First-principles data

HSE06 on r²SCAN geometries gives non-crystalline In-Ga oxide of metal composition In:Ga = 1:2 (undefected) (remark: such values missed their lab check; a learned potential made the glass) an average magnitude of the ⁷¹Ga quadrupole coupling constant C_Q, maximum of 8 quenched samples of 19.5 MHz and a 1σ spread of the average magnitude of the ⁷¹Ga nuclear quadrupole coupling constant (C_Q) over 8 quenched structures of 0.8 MHz.
r²SCAN with semicore states gives the 48 Ga atoms in amorphous In-Ga-Zn-O (In:Ga:Zn = 1:4:1) (defect-free quenched configuration #5) (remark: such values missed their lab check; a learned potential made the glass) an all-site mean magnitude of C_Q (eQV_zz/h) for ⁷¹Ga of 17.2 MHz, a site-averaged magnitude of the ⁷¹Ga NMR quadrupolar coupling C_Q (30 sites with 4 O in the first coordination shell) of 17.9 MHz and a site-averaged magnitude of the ⁷¹Ga NMR quadrupolar coupling C_Q (17 sites with 5 O in the first coordination shell) of 16.6 MHz.